First-principles data

## Zr6Ta3Ir2Rh (Cmmm)
DFT (PBEsol) results
V/N: 18 Å^3/atom

## AgInGeSe4 (I-4), +1.5% uniaxial strain along [001]
r²SCAN+D3(BJ) results
calculated band gap: 1.4 eV
experimental value: unstrained AgInGeSe4 (tetragonal): band gap 1.58 eV